Calculated properties

Cu₃Tl₂Ga₁₀ (space group I4/mmm) / DFT (PBEsol) / net spin moment 0.0 μB per atom
SrGa2As2O7 (space group R32) / r2SCAN meta-GGA (remark: or more) / effective electron mass mn* in the direction of largest mass 50 m0
hexagonal lithium cadmium borate / r2SCAN meta-GGA / DOS effective mass of electrons mde 0.49 m0 / electron effective mass in the lightest direction 0.42 m0 / effective electron mass mn* in the direction of largest mass 0.55 m0 / splitting between the lowest and next conduction bands at the conduction band minimum 2.45 eV / density of states effective mass of holes mdh 2.11 m0 / effective hole mass mh* along the direction of smallest mass 2.02 m0
Cs₂Pd₃S₄ (space group Fmmm) / r2SCAN meta-GGA / highest Γ-point phonon frequency without LO–TO splitting 355 cm-1 / wavenumber of the most intense Raman band 355 cm-1 / Raman scattering efficiency of the strongest peak above 50 cm⁻¹ 655.1 10⁻⁹ per cm and steradian / combined scattering efficiency of all Raman peaks above 50 cm⁻¹ (longitudinal optical phonons omitted) 2186.9 10⁻⁹ per cm and steradian / Raman peak area ratio A_strongest/A_total for non-LO modes above 50 cm⁻¹ 30 %
BaMg2GeSi (space group I4mm) / phonons alone in PBEsol, at 300 K / electronic mean free path ℓ at T = 300 K 9.7 nm
Ba(SeCN)₂ (space group C2/c) / HSE06 hybrid DFT / calculated direct band gap 4.55 eV
K3TlPb4O6 (space group R3) / r2SCAN meta-GGA / crystal density 6.75 g/cm³ / decomposition energy (negative if stable) 24 meV atom⁻¹ / cohesive energy (E_coh) 3.64 eV/atom
V₅S₄ (space group I4/m) / r2SCAN meta-GGA / crystal density 5.04 g/cm³ / D(EF) 0.60 per eV per atom